{"formula": "orthorhombic NbTa3Si4", "sg": "Pmmm, No. 47", "xc": "r²SCAN", "enthalpy of formation [eV/atom]": -0.26}
{"formula": "tetragonal BaSr2Mn2O7", "sg": "I4/mmm, No. 139", "xc": "PBE+U", "enthalpy of formation [eV/atom]": -2.57}
{"formula": "trigonal Ge2ScGaTe5", "sg": "P3m1, No. 156", "xc": "LDA", "enthalpy of formation [eV/atom]": -0.40}
{"formula": "trigonal Zn3S2Se", "sg": "P31m, No. 157", "xc": "LDA", "remark": "doubtful: it includes the strain energy of another functional's geometry", "enthalpy of formation [eV/atom]": -0.84}